Simulation summary

compound & symmetry & case & method & remark & calculated bandgap [eV] & experiment \\
\hline
Ag2 Cd1 Ge1 Se4 & I$\bar{4}$2m & in the Ag$_{2}$CdSnSe$_{4}$ lattice & hybrid DFT (HSE06) & - & 0.77 & - \\
Hf1 O8 Pb6 & Fm$\bar{3}$m & - & r2SCAN+rVV10 & - & 0.41 & - \\
S1 Sn1 Te1 & I2$_{1}$2$_{1}$2$_{1}$ & uniaxial strain ε = -3% along [100] & DD-RSH-CAM+SOC & - & 2.08 & - \\
ferroselite (iron diselenide) & - & under 8 GPa & TPSSh & doubtful: the k-points may have missed a band edge, or a crossing of bands & 1.38 & FeSe2 (orthorhombic, Pnnm) at ambient pressure: band gap 1.0 eV \\
Nb1 S8 Sn3 & P$\bar{3}$m1 & under 2 GPa & HISS & - & 0.00 & - \\
Cu2 S4 V1 & P$\bar{4}$2m & (001) in-plane biaxial strain of +2.4%, no out-of-plane cell relaxation & mBEEF & - & 0.00 & - \\
Ag1 Se2 Y1 & C2/m & - & hybrid DFT (HSE06) & - & 2.67 & - \\
Ag2HgGeS3Te & Cm & +3% biaxial strain in the (001) plane, other dimensions held & GW (G0W0 from r2SCAN) & doubtful & 0.61 & - \\
Be3 Cd1 Se2 Te2 & Fmm2 & - & DD-r2SCANH & - & 2.73 & - \\
AgCd2InS4 & I-42m & at 3 GPa & hybrid DFT (HSE06) & - & 1.83 & - \\
Ca1 Mg2 Pd1 Pt1 & Cmcm & - & N12 & - & 0.00 & - \\
Ag1 Ti1 & Pmma & - & HSE03 & - & 0.00 & - \\